1. reaction Mo(CH3NCH2)(N(CH3)2)* → Mo(N(CH3)2)* + CH3NCH2* on Mo(321): rev-vdW-DF2 (remark: this method puts whole depositions too far uphill) reaction energy E_rxn, non-interacting separate adsorbates 0.14 eV
2. the reaction cyclo[C(CH3)CH2CH2CH2CH2]* → cyclo[C(CH3)CH2CH2CH2CH]* + H* on Ru(0001): r2SCAN+rVV10//rev-vdW-DF2 (remark: not checked against measurements) reaction energy E_rxn, non-interacting separate adsorbates -0.86 eV
3. a-SiO₂ with 4.1 OH/nm², reaction O-H* + (O)2Si(SiCl3)Cl* → (O)3Si(SiCl3)* + HCl (later ligand exchange; following O-H* + Si2Cl6 → O-Si(SiCl3)Cl2* + HCl and then O-H* + O-Si(SiCl3)Cl2* → (O)2Si(SiCl3)Cl* + HCl; the grafted Si is bonded to two O of the surface; SiCl3 = trichlorosilyl), 1.45 nm² supercell: HSE06-D3(BJ)//r2SCAN+rVV10 (remark: not checked against measurements; may be largely strain; one patch of a glass that a learned potential made) energy of reaction to the separated products 2.24 eV, reaction energy with products still adsorbed 2.00 eV, E_des of the gaseous product 0.24 eV